{"formula": "(101)-oriented alpha-cristobalite SiO2 with a silanol number of 4.9 OH/nm2 (all single silanols)", "case": "reaction Si-O-H* + SiMe3(NMe2) → Si-O-SiMe3* + HNMe2 (next cycle's ligand exchange; following O-H* + SiCl4 → O-SiCl3* + HCl and then O-SiCl3* + H2O → O-SiCl2(OH)* + HCl and then O-SiCl2(OH)* + H2O → O-SiCl(OH)2* + HCl and then O-SiCl(OH)2* + H2O → O-Si(OH)3* + HCl; the grafted Si is bonded to one O of the surface), calculated in a cell of 1.63 square nanometers", "xc": "rev-vdW-DF2//r²SCAN+rVV10", "remark": "not checked against measurements", "adsorption energy prior to reaction (negative values indicate binding) [eV]": -0.94, "reaction energy from separated reactants to separated products [eV]": -0.91, "E(separated products) − E(separated reactants) at the best site found [eV]": -0.99, "ΔE_rxn from separated reactants to products still adsorbed on the surface [eV]": -1.22, "volatile by-product desorption energy [eV]": 0.31}